{"formula": "pristine (0001) facet of Ru", "case": "ordered monolayer of the sulfonic acid C4H10O3S (R-SO3H → RSO3* + ½ H2, R = butyl), surface density 3.97 molecules per nm², 1 in each cell", "xc": "optB88-vdW on rev-vdW-DF2 geometries", "remark": "not checked against measurements", "reaction energy per molecule (from the uncoated surface and the gas, negative if favourable) [eV]": -2.23}
{"formula": "vacuum-separated HfO2 (001) slab containing 6 cation layers and constructed from the monoclinic structure (space group P21/c)", "case": "2 HCl adsorbed on each surface per 26 Å² cell", "xc": "r2SCAN on r2SCAN+rVV10 geometries", "remark": "not checked against measurements", "surface energy (mean of both faces, relative to the crystal and free HCl at 0 K) [J/m2]": -0.07, "energy relative to the bulk monoclinic (P21/c) phase and free HCl at 0 K [meV per cation]": -18.0, "energy change from the bare film (per HCl taken up, negative if favorable) [eV]": -1.508}
{"formula": "Si(100)-(2×1), with one Cl on each dimer atom", "case": "one impact of a neutral 15 eV Ar atom, incident along the normal, aimed at a point 0.1 Å from the middle of the widest gap between the top atoms, on a line that passes 1.90 Å from Si 1.2 Å below the top and 0.15 Å from Si 2.5 Å below the top, slab at 0 K, depths below the host's highest atom, negative above it", "xc": "r2SCAN molecular dynamics", "remark": "one trajectory, not a mean", "distance from the projectile to its nearest atom (at 533.4 fs) [Å]": 4.01}
{"formula": "V_O complex with 2 N replacing 2 neighboring O, near the a-Al2O3/a-InGaZnO4 interface", "case": "at a depth of 0.4 Å in amorphous Al2O3 from interface 2", "xc": "HISS", "remark": "one site in one model; includes a wider rearrangement of the stack; an unsure charge correction; a lower structure may be missing; a nearby site is lower; a lower state of another sort isn't counted; not checked against measurements", "passivation reaction energy (negative if exothermic) exchanging atoms with N2 molecules and O2 molecules (Fermi level at mid-gap of amorphous InGaZnO4) [eV]": 5.79}
{"formula": "decomposition of chemisorbed or physisorbed CH2NH2 to surface-bound CH2NH and H on Al/Ir-terminated IrAl(110)", "xc": "harmonic transition-state theory on RPBE//rev-vdW-DF2", "log10 of the forward rate constant in s⁻¹ (200 °C)": 3.7, "log10 of the forward rate constant in s⁻¹ (300 °C)": 5.3, "log10 of the forward rate constant in s⁻¹ (400 °C)": 6.5, "log10 of the backward rate constant in s⁻¹ (300 °C, per site at unit coverages)": 3.8}
{"formula": "the reaction CH2CH* → CH2* + CH* on Pt(111)", "xc": "harmonic transition-state theory on r2SCAN+rVV10//rev-vdW-DF2", "remark": "the same calculation in rev-vdW-DF2 missed its lab check on barriers", "log10 of the forward rate constant in s⁻¹ (200 °C)": -2.4, "log10 of the forward rate constant in s⁻¹ (300 °C)": 0.4, "log10 of the forward rate constant in s⁻¹ (400 °C)": 2.4, "log10 of the backward rate constant in s⁻¹ (300 °C, per site at unit coverages)": -1.7}
{"formula": "splitting of surface-bound AlH2(N(CH3)3) into surface-bound AlH2 and N(CH3)3 fragments on the (111) face of copper", "xc": "rev-vdW-DF2", "remark": "this method missed its lab check", "activation barrier from the adsorbed reactant [eV]": 0.78}
{"formula": "AlAu", "sg": "P21/m, No. 11", "case": "v_{Au}, Au 2e site, nearest neighbor Al at 2.61 Å, β = 92°", "xc": "r2SCAN + dilute-defect thermodynamics", "remark": "not checked against measurements", "effective formation energy at low temperature (stoichiometric crystal) [eV]": 0.85}
{"formula": "reaction Al(CH3CH(CH2)CH3)(Me-amd)* → Al(Me-amd)* + CH3CH(CH2)CH3* on Al-terminated RuAl(100)", "case": "Me-amd: N,N'-dimethylacetamidinate", "xc": "rev-vdW-DF2", "remark": "this method puts whole depositions too far uphill", "reaction energy (each species adsorbed separately) [eV]": 0.35}
{"formula": "hafnium silicate", "sg": "I41/amd, No. 141", "case": "B_{i}", "xc": "r2SCAN with HSE06 band edges", "remark": "a lower state may be missing; an unsure finite-size correction; the host's gap may be too narrow", "transition level above valence band (+3/+1) [eV]": 4.35, "transition level below conduction band (+3/+1) [eV]": 2.89}
{"formula": "gas-phase dissociative ionization e⁻ + AlMe2(OH2) → AlMe2 + H2O⁺ + 2 e⁻", "xc": "CCSD(T)//ωB97X-D3(BJ)", "remark": "not checked against measurements", "thermochemical threshold energy at 0 K [eV]": 13.07}
{"formula": "gas-phase reaction Si(NMe2)3(SMe) → Si(NMe2)3 + SMe", "xc": "ωB97M-V//PBE0-D3(BJ)", "remark": "not checked against measurements", "bond dissociation enthalpy at 298 K [kJ/mol]": 385.8, "Gibbs energy of reaction at 298 K and 1 bar [kJ/mol]": 330, "Gibbs energy of reaction at 500 K and 1 bar [kJ/mol]": 291, "Gibbs energy of reaction at 700 K and 1 bar [kJ/mol]": 253}
{"formula": "amorphous indium zinc oxide (In:Zn = 1:3) with self-trapped holes forming a peroxide defect of charge +2", "case": "averaged over sites at the valence band maximum", "xc": "hybrid DFT (HSE06)", "remark": "a learned potential made the glass; not checked against measurements, and a related check on crystals missed", "transition level below conduction band (+2/0) [eV]": 1.27, "transition level above valence band (+2/0) [eV]": 0.79}
{"formula": "Mg solute at the Σ9(114)[1-10] STGB in bcc Mo", "case": "1 solute atom per 0.84 nm²", "xc": "DFT (r2SCAN)", "remark": "not checked against measurements", "free-surface segregation energy from a substitutional site in bulk Mo (negative if bound) (solute at its most stable site on either fracture surface) [eV]": -2.08}
{"formula": "gas-phase dissociation TeH(NMe2) → TeH + NMe2", "xc": "CCSD(T)//ωB97X-D3(BJ)", "remark": "not checked against measurements", "bond dissociation energy at 0 K [eV]": 1.70}
{"formula": "an isolated pair of neutral Zr and Pt atoms", "case": "lowest electronic state found, relative to the separate atoms", "xc": "scalar-relativistic LDA", "remark": "not checked against measurements; lacks spin-orbit coupling, which matters here", "interaction energy (1.8 Å apart) [eV]": -3.159, "interaction energy (2 Å apart) [eV]": -6.396}
{"formula": "amorphous indium gallium zinc oxide with an atomic ratio of In:Ga:Zn = 4:2:3", "case": "In atom (bonded to 5 O at 2.06 to 2.29 Å), quenched structure 5, no defects", "xc": "r2SCAN with semicore states", "remark": "such values missed their lab check, which had only other elements; a learned potential made the glass", "quadrupole coupling C_Q of ¹¹⁵In [MHz]": -115}
{"formula": "gas-phase reaction SiCl3(NHEt) → SiCl3(NH2) + C2H4", "xc": "ωB97M-V//PBE0-D3(BJ)", "remark": "not checked against measurements", "reaction enthalpy at 298 K [kJ/mol]": 71.2, "Gibbs energy of reaction at 298 K and 1 bar [kJ/mol]": 24, "Gibbs energy of reaction at 500 K and 1 bar [kJ/mol]": -10, "Gibbs energy of reaction at 700 K and 1 bar [kJ/mol]": -44}
{"formula": "substitutional Co (Si site) at the (110) twin boundary of NiSi in the MnP structure", "case": "segregant areal density 1.47 nm^-2", "xc": "PBEsol + Landauer transport", "remark": "the same calculation in r2SCAN missed its lab check on pure metals' clean boundaries; the functionals differ widely on the added resistance; what a magnetic solute adds depends strongly on the functional; may not be converged", "specific resistance of one spin channel alone (spin up) [fΩ m²]": 2.53, "specific resistance of one spin channel alone (spin down) [fΩ m²]": 3.14}
{"formula": "single hydrogen atom adsorbed on a suspended MoSi2N4 monolayer", "xc": "r2SCAN+rVV10", "remark": "a shallow level, mostly set by the cell's size; depends on the cell's size; one charge is never the lowest in HSE06 (negative U); such values missed their lab check", "transition level above valence band (+1/0) [eV]": 1.37, "transition level below conduction band (+1/0) [eV]": 0.53, "transition level relative to the vacuum level (+1/0) [eV]": -4.10}
{"formula": "a-InGaO (In:Ga = 1:5)", "case": "O atom (bonded to 1 In and 3 Ga; 2.55 Å from the defect) at interstitial H (charge -1; as a hydroxyl; nearest metals Ga at 2.3 Å, Ga at 2.4 Å, In at 2.6 Å, Ga at 2.8 Å and Ga at 3.0 Å)", "xc": "HSE06 on r2SCAN geometries", "remark": "such values missed their lab check; a learned potential made the glass; metals trap two of the electrons, and in HSE06 such forms are almost never as stable as charge +1", "quadrupole coupling C_Q of ¹⁷O [MHz]": -2.63}
{"formula": "Al3Sc", "sg": "Pm-3m", "case": "randomly placed Sc vacancies, 12.0 per 100 lattice sites, or 48% of the Sc sites", "xc": "r2SCAN on PBEsol geometries", "rough share of the projected density of states at the Fermi level (on Sc) [%]": 51, "rough share of the projected density of states at the Fermi level (on Al) [%]": 49}
{"formula": "surface reaction CH3C(N)NH2_ads → CH3C(N)NH_ads + H_ads on single-crystal Co(0001)", "xc": "rev-vdW-DF2", "N-H distance in the transition state (breaking bond) [Å]": 1.45, "magnitude of the transition state's imaginary frequency (rigid slab) [cm-1]": 1275, "net Bader charge on the adsorbate in the transition state [e]": -0.77, "zero-point correction to the forward barrier [eV]": -0.22}
{"formula": "vacuum-separated ZrO2 (100) slab containing 6 cation layers and constructed from the monoclinic structure (space group P21/c)", "case": "after replacement of 2 O with 2 NH per 28 Å² on each of the two surfaces", "xc": "PBEsol on r2SCAN+rVV10 geometries", "remark": "not checked against measurements; sensitive to the arrangement of H", "magnitude of the difference between its faces' vacuum levels [eV]": 0.00}